{"compound": "CaYZn₂", "space_group": "P4/mmm", "method": "r2SCAN", "⟨ε2^inter⟩ (800–2500 nm)": 29}
{"compound": "Nb4SnC2P", "space_group": "P-6m2", "method": "r2SCAN", "⟨ε2^inter⟩ (800–2500 nm)": 37}
{"compound": "Zr₂AgIn", "space_group": "I4/mmm", "method": "r2SCAN", "⟨ε2^inter⟩ (800–2500 nm)": 26}
{"compound": "Y₂PdSi₃", "space_group": "Imm2", "method": "r2SCAN", "⟨ε2^inter⟩ (800–2500 nm)": 25}
{"compound": "Ag₂PtIn", "space_group": "P4/mmm", "method": "r2SCAN", "⟨ε2^inter⟩ (800–2500 nm)": 27}
{"compound": "Ir₂InGa", "space_group": "P4/mmm", "method": "r2SCAN", "⟨ε2^inter⟩ (800–2500 nm)": 16}
{"compound": "SrNiO3", "space_group": "Pm-3m", "method": "r2SCAN+U", "⟨ε2^inter⟩ (800–2500 nm)": 13}
{"compound": "Mg₂Au₅Ga", "space_group": "I4/mmm", "method": "r2SCAN", "⟨ε2^inter⟩ (800–2500 nm)": 49}